Simulation summary

ScNbF8 [Amm2] was studied in evGW0@r²SCAN, where its computed min. direct gap equals 8.823 eV and its median optical excitation energy equals 14.63 eV.